Calculated properties

With r²SCAN+rVV10, we obtain for a (001) slab of monoclinic WSi2O6 (space group #15) (4.8 Å film) (remark: doubtful: it includes the strain energy of another functional's geometry) a surface energy γ of 1.64 J/m^2.
Calculations on a (001) slab of tetragonal YCo4Sn2Ge4 (yttrium cobalt tin germanide) (space group #121) (12.5 Å film) with LDA (remark: doubtful: it includes the strain energy of another functional's geometry) yield a surface energy γ of 1.52 J/m^2.
With r²SCAN, we obtain for the (110) surface of Sc4PdIn3 (space group P4/mmm) (11.6 Å film) a surface energy γ of 1.10 J/m^2.
With LDA, we obtain for a (101) slab of tetragonal NiCu4Al5 intermetallic (space group #123) (8.7 Å film) (remark: doubtful: it includes the strain energy of another functional's geometry) a surface energy γ of 1.72 J/m^2.